According to r²SCAN, C15b Ni5Zr has a spin polarisation of the electronic states near the Fermi level of -55.14 % and a largest on-site spin moment of 0.671 μB.
According to PBEsol, orthorhombic Na2CsSbSe2S2 in Fmm2 has a longitudinal sound velocity v_l (polycrystalline) of 2.550 km s⁻¹, a transverse acoustic velocity v_T in polycrystalline form of 1.307 km s⁻¹ and a Θ_D (elastic) of 139.8 K.